V4Ga2CN (0001) surface [P-3m1] by r²SCAN -> surface energy 2.52 J/m2
ordered CdSe0.25S0.75 (210) surface [P-43m] by r²SCAN -> surface energy 0.69 J/m2
AlSiCN (01-13) surface [P3m1] by r2SCAN+rVV10 (remark: may be polar) -> surface energy 3.27 J/m2
titanium molybdenum germanide TiMoGe [Pnma], (101) facet by r²SCAN -> surface energy 2.08 J/m2
rubidium indium oxide Rb2In4O7 [P-31m], (11-20) facet by r²SCAN -> surface energy 0.85 J/m2
tantalum palladium germanide Ta18PdGe11 [C2], (20-1) facet by r²SCAN -> surface energy 1.90 J/m2
BiAsTeSe2 (0001) surface [R3m] by r2SCAN+rVV10 -> surface energy 0.19 J/m2
scandium titanium nitride ScTi5N6 [C2/m], (10-1) facet by r2SCAN+rVV10 -> surface energy 1.77 J/m2
SrAg2Bi2 [P4/nmm], (102) surface by r2SCAN+rVV10 -> surface energy 0.67 J/m2
Zn3As2O6 (111) surface [Pbam] by r²SCAN -> surface energy 0.66 J/m2
manganese silicide Mn3Si4 [I4/mmm], (110) facet by r²SCAN -> surface energy 1.34 J/m2
PtSe [P42/m], (111) surface by r2SCAN+rVV10 -> surface energy 1.20 J/m2